Compound  Symmetry  Method  Atomic volume [A^3/atom]
SrPd2Bi2  P4/nmm  r2SCAN+rVV10  25.2